Simulation summary

[PET-OMAD-S (machine-learned potential)] ordered Cd0.5Zn0.5Se (Pmc2_1): energy of formation = -0.61 eV/atom
[HSE06 hybrid DFT] NbMo2Si3C6 (P3m1): density of states within about 0.4 eV of the Fermi level = 0.267 states/eV per atom
[BEEF-vdW] CdNi2 (Pnma): volume = 14.1 Å³/atom
[r2SCAN meta-GGA] CoFeBi2O8 (Cmmm), (100) biaxial strain, ε_∥ = +2.25%, ε_⊥ = 0: net moment = 0.39 μB/atom
[PBEsol+U] Ti2SiGeO8 (I-4m2), at the lattice parameters of Zr2SiGeO8: computed smallest direct gap = 2.528 eV
[PET-OMat-S (machine-learned potential)] NbW2Mo3Co7 (R3m), -3.6% biaxial strain in the (0001) plane, other dimensions held: energy relative to the unstrained cell = 65.62 meV/atom, mean in-plane stress, positive in tension = -25.21 GPa
[SevenNet-0+D3(BJ) (machine-learned potential)] β-oxygen (O), -2% isotropic strain within the (0001) plane (remark: doubtful: it relaxed to a cell whose proportions differ from the given one's by over 8%): volume = 18.7 Å³/atom
[SCAN] SnHfO4 (Cc) (remark: doubtful): hole mass (harmonic mean over directions) = 4.357 m_e